First-principles data

## FrY2F7 [Cmmm], neutral F vacancy (site 2 of 3), 30-atom cell
r2SCAN results
net spin moment of the cell: 1 μB
largest spin moment on one atom: 0.054 μB

## Cu2HgGeTe3S [No. 8]
r2SCAN results
density: 6.432 g/cm³
mean distance to the nearest neighbour: 2.450 Å
lattice constant a: 8.505 Å
lattice constant b: 8.539 Å
lattice constant c: 7.136 Å
β of the conventional cell: 125.7 °